Simulation summary

[DFT-r2SCAN] NiCu2ZnSb2(012) [No. 24]: ΔE_ads of undissociated H2 at the r²SCAN level = -0.11 eV
[DFT-r2SCAN] MnFeIr2 [No. 63]: K0 = 215 GPa